Simulation summary

According to LAK on r2SCAN geometries, ZnSe (F-43m) with Br replacing 1.56% of the Se atoms (3.4×10²⁰ cm⁻³) (regularly spaced neutral dopants, constrained to the pristine r2SCAN cell, no SO coupling) (remark: not checked against measurements) has a folding-corrected band slope dE/dk at the Fermi surface relative to the undoped band's of 0.99, an unfolded-band spectral weight at k$_{F}$ of 97 %, a bromine admixture in the band at the Fermi energy of 1.3 % and a wavefunction weight of the undoped band on the replaced atom at k$_{F}$ of 0.9 %.

At the LAK on r2SCAN geometries level, the P63mc phase of GaN incorporating 2.7×10²¹ Sb atoms per cm³ in place of 6.25% of its N atoms (regularly spaced neutral dopants, constrained to the pristine r2SCAN cell, no SO coupling) (remark: not checked against measurements) shows a conduction-band velocity normalised to the undoped value, after correction for supercell folding, at the energy to which one electron per dopant would fill the band of 0.94, a retained spectral weight (unfolded conduction band, at the level for 1 electron/dopant) of 54 %, a relative Sb weight in conduction-band states at the one-electron-per-dopant filling level of 0.7 % and a contribution of the replaced host atom to the conduction band before doping, at the Fermi level for one electron per dopant of 4.0 %.

At the r2SCAN on r2SCAN+rVV10 geometries level, 2H-MoS$_{2}$ (P63/mmc) with a substitutional Nb_Mo density of 5.8×10²⁰ cm⁻³ (3.12% of the Mo sublattice) (non-SOC calculation, bulk layered phase, ordered array of charge-neutral dopants, undoped lattice constants from r2SCAN+rVV10) (remark: not checked against measurements) shows a folding-corrected band slope dE/dk at the Fermi surface relative to the undoped band's of 0.98, an unfolded-band spectral weight at k$_{F}$ of 87 %, a niobium admixture in the band at the Fermi energy of 4.5 % and a wavefunction weight of the undoped band on the replaced atom at k$_{F}$ of 2.1 %.

According to r²SCAN, BAs (F-43m) with Zn replacing 1.56% of the B atoms (5.7×10²⁰ cm⁻³) (regularly spaced neutral dopants, constrained to the pristine r2SCAN cell, no SO coupling) (remark: not checked against measurements) has a folding-corrected band slope dE/dk at the Fermi surface relative to the undoped band's of 0.90, an unfolded-band spectral weight at k$_{F}$ of 74 %, a zinc admixture in the band at the Fermi energy of 5.7 % and a wavefunction weight of the undoped band on the replaced atom at k$_{F}$ of 0.7 %.

According to TASK on r2SCAN geometries, InAs (F-43m) with Ga on 3.12% of the In sites (5.6×10²⁰ cm⁻³) (periodic array of neutral dopants, at the undoped r2SCAN+rVV10 lattice, no spin-orbit coupling) (remark: not checked against measurements) has a conduction-band velocity normalised to the undoped value, after correction for supercell folding, at the energy to which one electron per dopant would fill the band of 1, a retained spectral weight (unfolded conduction band, at the level for 1 electron/dopant) of 98 %, a relative Ga weight in conduction-band states at the one-electron-per-dopant filling level of 2.3 % and a contribution of the replaced host atom to the conduction band before doping, at the Fermi level for one electron per dopant of 1.8 %.

At the TASK on r2SCAN geometries level, cubic BN (F-43m) with Si on 6.25% of the B sites (5.3×10²¹ cm⁻³) (periodic array of neutral dopants, at the undoped r2SCAN lattice, no spin-orbit coupling) (remark: not checked against measurements) shows a folding-corrected band slope dE/dk at the Fermi surface relative to the undoped band's of 1.04, an unfolded-band spectral weight at k$_{F}$ of 95 %, a silicon admixture in the band at the Fermi energy of 13 % and a wavefunction weight of the undoped band on the replaced atom at k$_{F}$ of 4.1 %.

According to LAK on r2SCAN geometries, GaP (F-43m) with Se replacing 3.12% of the P atoms (7.7×10²⁰ cm⁻³) (regularly spaced neutral dopants, constrained to the pristine r2SCAN cell, no SO coupling) (remark: not checked against measurements) has a folding-corrected band slope dE/dk at the Fermi surface relative to the undoped band's of 1, an unfolded-band spectral weight at k$_{F}$ of 85 %, a selenium admixture in the band at the Fermi energy of 3.0 % and a wavefunction weight of the undoped band on the replaced atom at k$_{F}$ of 1.2 %.

According to LAK on r2SCAN geometries, GaP (F-43m) with Mg replacing 1.56% of the Ga atoms (3.9×10²⁰ cm⁻³) (regularly spaced neutral dopants, constrained to the pristine r2SCAN cell, no SO coupling) (remark: not checked against measurements) has a folding-corrected band slope dE/dk at the Fermi surface relative to the undoped band's of 0.94, an unfolded-band spectral weight at k$_{F}$ of 92 %, a magnesium admixture in the band at the Fermi energy of 0.5 % and a wavefunction weight of the undoped band on the replaced atom at k$_{F}$ of 0.4 %.

At the LAK on r2SCAN geometries level, GaAlAs$_{2}$:C (P-4m2, [C] = 6.8×10²⁰ cm⁻³, 3.12% of As sites) (long-range-ordered alloy, regularly spaced neutral dopants, constrained to the pristine r2SCAN cell, no SO coupling) (remark: not checked against measurements) shows a folding-corrected band slope dE/dk at the Fermi surface relative to the undoped band's of 0.97, an unfolded-band spectral weight at k$_{F}$ of 96 %, a carbon admixture in the band at the Fermi energy of 1.6 % and a wavefunction weight of the undoped band on the replaced atom at k$_{F}$ of 2.4 %.

At the TASK on r2SCAN geometries level, GaAlAs2 (P-4m2) with Zn on 6.25% of the Ga sites (6.8×10²⁰ cm⁻³) (ordered alloy, periodic array of neutral dopants, at the undoped r2SCAN lattice, no spin-orbit coupling) (remark: not checked against measurements) shows a folding-corrected band slope dE/dk at the Fermi surface relative to the undoped band's of 0.98, an unfolded-band spectral weight at k$_{F}$ of 94 %, a zinc admixture in the band at the Fermi energy of 2.8 % and a wavefunction weight of the undoped band on the replaced atom at k$_{F}$ of 0.9 %.

At the HSE06 on r2SCAN geometries level, rutile GeO2 (P42/mnm) with W on 4.17% of the Ge sites (1.5×10²¹ cm⁻³) (periodic array of neutral dopants, at the undoped r2SCAN lattice, site symmetry mmm, no spin-orbit coupling) (remark: not checked against measurements; another form is close in energy, and other methods may prefer it) shows a conduction-band velocity normalised to the undoped value, after correction for supercell folding, at the energy to which one electron per dopant would fill the band of 0.89, a retained spectral weight (unfolded conduction band, at the level for 1 electron/dopant) of 87 %, a relative W weight in conduction-band states at the one-electron-per-dopant filling level of 3.7 % and a contribution of the replaced host atom to the conduction band before doping, at the Fermi level for one electron per dopant of 2.4 %.

According to HSE06 on r2SCAN geometries, Hf_Zn-doped Zn$_{2}$SnO$_{4}$ (P$_{4122}$) at 6.25% site fraction, 1.5×10²¹ Hf/cm³ (ordered array of neutral impurities, 6 nearest-neighbor O, pure host's r2SCAN lattice, local symmetry 2, spin-orbit coupling neglected) (remark: not checked against measurements; another form is close in energy, and other methods may prefer it) has a folding-corrected band slope dE/dk at the Fermi surface relative to the undoped band's of 0.98, an unfolded-band spectral weight at k$_{F}$ of 96 %, a hafnium admixture in the band at the Fermi energy of 1.6 % and a wavefunction weight of the undoped band on the replaced atom at k$_{F}$ of 0.8 %.

At the r²SCAN level, GaAs (F-43m) with P replacing 1.56% of the As atoms (3.4×10²⁰ cm⁻³) (regularly spaced neutral dopants, constrained to the pristine r2SCAN cell, no SO coupling) (remark: not checked against measurements) shows a conduction-band velocity normalised to the undoped value, after correction for supercell folding, at the energy to which one electron per dopant would fill the band of 1, a retained spectral weight (unfolded conduction band, at the level for 1 electron/dopant) of 100 %, a relative P weight in conduction-band states at the one-electron-per-dopant filling level of 0.9 % and a contribution of the replaced host atom to the conduction band before doping, at the Fermi level for one electron per dopant of 0.6 %.

At the TASK on r2SCAN geometries level, rhombohedral InGaZnO$_{4}$ (R3m) with Te substituting for 11.1% of the In (1.4×10²¹ dopants per cm³) (host crystal with unmixed Ga and Zn layers at its undoped r2SCAN lattice constants, regularly spaced neutral dopants on sites with mirror symmetry only, without spin-orbit effects) (remark: not checked against measurements; another form is close in energy, and other methods may prefer it) shows a folding-corrected band slope dE/dk at the Fermi surface relative to the undoped band's of 0.91, an unfolded-band spectral weight at k$_{F}$ of 86 %, a tellurium admixture in the band at the Fermi energy of 5.1 % and a wavefunction weight of the undoped band on the replaced atom at k$_{F}$ of 2.8 %.

According to r²SCAN, Y-substituted cubic SrTiO$_{3}$ (Pm-3m) ([Y] = 2.1×10²¹ cm⁻³, 12.5% of Sr sites) (regularly spaced neutral dopants, constrained to the pristine r2SCAN cell, no SO coupling) (remark: not checked against measurements; forms that distort the whole host were lower) has a folding-corrected band slope dE/dk at the Fermi surface relative to the undoped band's of 0.96, an unfolded-band spectral weight at k$_{F}$ of 99 %, an yttrium admixture in the band at the Fermi energy of 0.6 % and a wavefunction weight of the undoped band on the replaced atom at k$_{F}$ of 0.1 %.

According to r²SCAN, S-substituted cubic BN (F-43m) ([S] = 5.3×10²¹ cm⁻³, 6.25% of N sites) (regularly spaced neutral dopants, constrained to the pristine r2SCAN cell, no SO coupling) (remark: not checked against measurements) has a folding-corrected band slope dE/dk at the Fermi surface relative to the undoped band's of 0.94, an unfolded-band spectral weight at k$_{F}$ of 91 %, a sulfur admixture in the band at the Fermi energy of 13 % and a wavefunction weight of the undoped band on the replaced atom at k$_{F}$ of 2.2 %.

According to TASK on r2SCAN+rVV10 geometries, 2H-MoSe$_{2}$ (P63/mmc) with 6.25% of the Se atoms replaced by S (2.0×10²¹ cm⁻³) (non-SOC calculation, bulk layered phase, ordered array of charge-neutral dopants, undoped lattice constants from r2SCAN+rVV10) (remark: not checked against measurements) has a conduction-band velocity normalised to the undoped value, after correction for supercell folding, at the energy to which one electron per dopant would fill the band of 0.96, a retained spectral weight (unfolded conduction band, at the level for 1 electron/dopant) of 98 %, a relative S weight in conduction-band states at the one-electron-per-dopant filling level of 0.9 % and a contribution of the replaced host atom to the conduction band before doping, at the Fermi level for one electron per dopant of 1.3 %.

According to LAK on r2SCAN geometries, AlAs (F-43m) with Se replacing 1.56% of the As atoms (3.4×10²⁰ cm⁻³) (regularly spaced neutral dopants, constrained to the pristine r2SCAN cell, no SO coupling) (remark: not checked against measurements) has a folding-corrected band slope dE/dk at the Fermi surface relative to the undoped band's of 1, an unfolded-band spectral weight at k$_{F}$ of 96 %, a selenium admixture in the band at the Fermi energy of 2.1 % and a wavefunction weight of the undoped band on the replaced atom at k$_{F}$ of 0.7 %.

At the LAK on r2SCAN geometries level, Se-substituted In$_{2}$O$_{3}$ (Ia-3, 4.17% of the O sublattice, dopant concentration 1.9×10²¹ cm⁻³) (regularly spaced neutral dopants, constrained to the pristine r2SCAN cell, no SO coupling) (remark: not checked against measurements) shows a conduction-band velocity normalised to the undoped value, after correction for supercell folding, at the energy to which one electron per dopant would fill the band of 0.99, a retained spectral weight (unfolded conduction band, at the level for 1 electron/dopant) of 92 %, a relative Se weight in conduction-band states at the one-electron-per-dopant filling level of 3.0 % and a contribution of the replaced host atom to the conduction band before doping, at the Fermi level for one electron per dopant of 1.9 %.

According to LAK on r2SCAN geometries, MgZnO$_{2}$ in space group Pmc2₁ doped to 2.6×10²¹ cm⁻³ with Nb on the Mg sublattice (12.5% of sites) (long-range-ordered alloy, regularly spaced neutral dopants, constrained to the pristine r2SCAN cell, no SO coupling) (remark: not checked against measurements) has a folding-corrected band slope dE/dk at the Fermi surface relative to the undoped band's of 0.97, an unfolded-band spectral weight at k$_{F}$ of 96 %, a niobium admixture in the band at the Fermi energy of 3.0 % and a wavefunction weight of the undoped band on the replaced atom at k$_{F}$ of 1.1 %.

According to LAK on r2SCAN geometries, GaAlAs$_{2}$:Se (P-4m2, [Se] = 6.8×10²⁰ cm⁻³, 3.12% of As sites) (long-range-ordered alloy, regularly spaced neutral dopants, constrained to the pristine r2SCAN cell, no SO coupling) (remark: not checked against measurements) has a folding-corrected band slope dE/dk at the Fermi surface relative to the undoped band's of 0.99, an unfolded-band spectral weight at k$_{F}$ of 95 %, a selenium admixture in the band at the Fermi energy of 2.8 % and a wavefunction weight of the undoped band on the replaced atom at k$_{F}$ of 1.1 %.

At the HSE06 on r2SCAN+rVV10 geometries level, 2H-MoS2 (P63/mmc) with Ta on 3.12% of the Mo sites (5.8×10²⁰ cm⁻³) (bulk layered crystal, periodic array of neutral dopants, at the undoped r2SCAN+rVV10 lattice, no spin-orbit coupling) (remark: not checked against measurements) shows a folding-corrected band slope dE/dk at the Fermi surface relative to the undoped band's of 1.02, an unfolded-band spectral weight at k$_{F}$ of 83 %, a tantalum admixture in the band at the Fermi energy of 4.4 % and a wavefunction weight of the undoped band on the replaced atom at k$_{F}$ of 2.1 %.

At the r²SCAN level, the P42/mnm phase of SnO$_{2}$ containing 1.1×10²¹ vanadium atoms per cm³ in place of 4.17% of its tin atoms (regularly spaced neutral dopants, constrained to the pristine r2SCAN cell, no SO coupling) (remark: not checked against measurements) shows a conduction-band velocity normalised to the undoped value, after correction for supercell folding, at the energy to which one electron per dopant would fill the band of 0.89, a retained spectral weight (unfolded conduction band, at the level for 1 electron/dopant) of 93 %, a relative V weight in conduction-band states at the one-electron-per-dopant filling level of 2.0 % and a contribution of the replaced host atom to the conduction band before doping, at the Fermi level for one electron per dopant of 2.2 %.

According to TASK on r2SCAN geometries, the P63mc phase of InN incorporating 2.0×10²¹ Ge atoms per cm³ in place of 6.25% of its In atoms (regularly spaced neutral dopants, constrained to the pristine r2SCAN cell, no SO coupling) (remark: not checked against measurements) has a folding-corrected band slope dE/dk at the Fermi surface relative to the undoped band's of 0.99, an unfolded-band spectral weight at k$_{F}$ of 91 %, a germanium admixture in the band at the Fermi energy of 4.1 % and a wavefunction weight of the undoped band on the replaced atom at k$_{F}$ of 2.4 %.